Calculated properties

r²SCAN predicts that interstitially incorporated Bi in amorphous W36Si14N50 (relaxed from the largest voids, mean over sites) (remark: a learned potential made the glass) has a Bader charge of Bi at its equilibrium site of 0.67 e, a VB(Bi), relaxed site of 23.9 Å³, a magnetic moment of Bi at rest (not at a saddle point) of 0 Bohr magnetons and a d_min(Bi–X) at rest, X = any neighbouring atom of 2.38 angstrom.
r²SCAN gives an excess Sc atom in a SiC:H dielectric with 42% H (charge +3, mean over cells' lowest sites) (remark: this method missed its lab check; the glass is a bond-switching model; charge or spin leaves the guest in some cells) a nearest-neighbour distance from Sc of 2.01 angstrom.
GGA-PBEsol gives the band of the antisymmetric deformation of CH3 bonded to Zn (2 modes per cell) at the reacting site after the step Zn(CH3)2(g) + H* → ZnCH3* + CH4(g) (at a surface P atom; with one H on each dimer) on H-terminated In0.5Ga0.5P(001)-(2×2) (1.3 nm² cell) (remark: not checked against measurements; the product may have lower forms) an infrared intensity I⊥ (per cell, field perpendicular to the surface plane) of 0.1 km/mol.
RPBE//rev-vdW-DF2 predicts that the reaction HCOOH* → CHOH* + O* on Ru(0001) precovered with 1.3 (Cp) per nm² (1.59 nm² cell) (remark: the clean surface's cell may differ in width) has a change in apparent activation energy relative to the clean surface, both measured from the gas phase of 0.18 eV.
r2SCAN molecular dynamics predicts that a PKA on the F sublattice of AlF3 (α-AlF3 structure, bonded to 2 Al, 176-atom cell at 0 K, kicked along [-0.81 -0.19 1 0.1], 79° from pointing at a bonded neighbour, on a line that passes 0.8 Å from the F atom 3.3 Å ahead, one trajectory after a recoil of 35.7 eV) has a PE at 2.95 fs, referenced to the perfect lattice of 1.19 eV, a PE at 4.14 fs, referenced to the perfect lattice of 2.24 eV, a PE at 5.94 fs, referenced to the perfect lattice of 4.43 eV, a PE at 9.07 fs, referenced to the perfect lattice of 9.08 eV, a PE at 13.95 fs, referenced to the perfect lattice of 17.62 eV and a PE at 20.49 fs, referenced to the perfect lattice of 15.99 eV.
r²SCAN predicts that an N DB with two Ga back bonds and one Al back bond near the Si3N4/Al0.25Ga0.75N interfaces on the polar faces (0.8 Å into the Al0.25Ga0.75N from interface 2, the N face, (000-1), of Al0.25Ga0.75N against Si3N4, total charge 0, reaction: N-H + H′2 → N-H′ + HH′) (remark: one path at one site in one model; not checked against measurements) has a reaction energy (negative = exothermic) of 0.00 eV.
HSE06 ΔSCF on r2SCAN+rVV10 geometries predicts that a surface Al atom (bonded to 3 O, and to F of the adsorbate; 0.2 Å below the adsorbate-free surface's top heavy atom) beside intact adsorbed WF6 on bare amorphous Al2O3 (coverage 0.90 per nm²) (remark: its lab check passed, but had no case like this; one small patch, and a learned potential made the glass; partly dissociated, with a bond stretched by over 18%; its calibration, in a metal, may not carry over; at best metastable, as a reacted form is lower) has an Al 2p3/2 BE (vs. E_vac of the adsorbate-free surface, one-point calibration to experiment) of 80.44 eV.
r2SCAN + transition-state theory with a kT/h prefactor predicts that O vacancy near the amorphous Al2O3/amorphous SiO2 interface (0.9 Å into the amorphous SiO2 from interface 1, total charge 0, reaction: Si-Si + HF → Si-F + H-Si) (remark: one path at one site in one model; not checked against measurements) has an order of magnitude, log10(k/s⁻¹), of the forward rate with zero-point vibrational energy correction at 125 °C of -8.3, an order of magnitude, log10(k/s⁻¹), of the forward rate with zero-point vibrational energy correction at 400 °C of 0.6, a common logarithm of the zero-point-corrected back-reaction rate in s⁻¹ at 125 °C of -9.4 and a common logarithm of the zero-point-corrected back-reaction rate in s⁻¹ at 400 °C of -0.1.